At the PBEsol on rescaled r2SCAN geometries level, interstitial chlorine (Cl_i) diffusion in TiAl (space group P4/mmm) (remark: not checked against measurements; run without spin, though r2SCAN would give the crystal moments) shows a migration barrier for 3D diffusion without ZPE correction of 1.72 eV and an energy barrier to diffusion in 3D with zero-point vibrational energy from r2SCAN of 1.69 eV.

According to r2SCAN meta-GGA, interstitial boron (B_i) diffusion in Ta2AlC (space group P6_3/mmc) (at the energy minimum B displaces one C atom and sits on its lattice site) (remark: not checked against measurements; the lowest interstitial has a host atom off its site, which may take a high barrier to reach; in the undisturbed crystal it would dissolve less, bind to vacancies more strongly and perhaps move faster; reaching this path from the most stable site may cost more) has a migration barrier for 3D diffusion without ZPE correction of 4.52 eV and a 3D migration energy barrier E_m with zero-point correction of 4.49 eV.

At the RPBE on rescaled r2SCAN geometries level, Ar migration by the interstitial mechanism in Ti5Si3 (space group P63/mcm) (remark: not checked against measurements) shows a migration barrier for 3D diffusion without ZPE correction of 5.45 eV and an energy barrier to diffusion in 3D with zero-point vibrational energy from r2SCAN of 5.45 eV.

According to PBEsol on rescaled r2SCAN geometries, interstitial bromine (Br_i) diffusion in HfN (space group Fm-3m) (at the energy minimum Br displaces one N atom and sits on its lattice site) (remark: not checked against measurements; the small cell strains the interstitial, raising its energy; the small cell strains the saddle, raising its energy) has a migration barrier for 3D diffusion without ZPE correction of 2.64 eV and an energy barrier to diffusion in 3D with zero-point vibrational energy from r2SCAN of 2.63 eV.

At the PBEsol on rescaled r2SCAN geometries level, interstitial argon (Ar_i) diffusion in TiAlN2 (space group I4_1/amd) (at the energy minimum Ar displaces one N atom and sits on its lattice site) (remark: not checked against measurements; the small cell strains the interstitial, raising its energy; the small cell strains the saddle, raising its energy) shows a migration barrier for 3D diffusion without ZPE correction of 2.70 eV and an energy barrier to diffusion in 3D with zero-point vibrational energy from r2SCAN of 2.70 eV.

According to r2SCAN+rVV10 on rescaled r2SCAN geometries, interstitial argon (Ar_i) diffusion in PtAl2 (space group Fm-3m) (at the energy minimum Ar displaces one Pt atom and sits on its lattice site) (remark: not checked against measurements; the lowest interstitial has a host atom off its site, which may take a high barrier to reach; in the undisturbed crystal it would dissolve less, bind to vacancies much more strongly and perhaps move faster; the saddle has a very soft mode, so its vibrations are rough; reaching this path from the most stable site may cost more) has an energy barrier to diffusion in 3D with zero-point vibrational energy from r2SCAN of 1.73 eV.

At the PBEsol on rescaled r2SCAN geometries level, F migration by the interstitial mechanism in Ti2AlN (space group P63/mmc) (remark: not checked against measurements) shows a migration barrier for 3D diffusion without ZPE correction of 5.32 eV and an energy barrier to diffusion in 3D with zero-point vibrational energy from r2SCAN of 5.34 eV.

According to RPBE on rescaled r2SCAN geometries, F migration by the interstitial mechanism in MoP (space group P-6m2) (remark: not checked against measurements) has a migration barrier for 3D diffusion without ZPE correction of 2.19 eV and an energy barrier to diffusion in 3D with zero-point vibrational energy from r2SCAN of 2.16 eV.

According to PBEsol on rescaled r2SCAN geometries, interstitial bromine (Br_i) diffusion in RhAl (space group Pm-3m) (remark: not checked against measurements; the small cell strains the interstitial, raising its energy; the small cell strains the saddle, raising its energy) has a migration barrier for 3D diffusion without ZPE correction of 0.69 eV and an energy barrier to diffusion in 3D with zero-point vibrational energy from r2SCAN of 0.68 eV.

According to PBEsol on rescaled r2SCAN geometries, interstitial boron (B_i) diffusion in ZrC (space group Fm-3m) (remark: not checked against measurements) has a migration barrier for 3D diffusion without ZPE correction of 0.64 eV and an energy barrier to diffusion in 3D with zero-point vibrational energy from r2SCAN of 0.65 eV.

According to r2SCAN meta-GGA, interstitial argon (Ar_i) diffusion in CoAl (space group Pm-3m) (remark: not checked against measurements; run without spin, though r2SCAN would give the crystal moments; the small cell strains the interstitial, raising its energy; the small cell strains the saddle, raising its energy) has a migration barrier for 3D diffusion without ZPE correction of 0.27 eV and a 3D migration energy barrier E_m with zero-point correction of 0.25 eV.

At the PBEsol on rescaled r2SCAN geometries level, Cl migration by the interstitial mechanism in W (space group Pm-3n) (remark: not checked against measurements) shows a migration barrier for 3D diffusion without ZPE correction of 1.09 eV and an energy barrier to diffusion in 3D with zero-point vibrational energy from r2SCAN of 1.06 eV.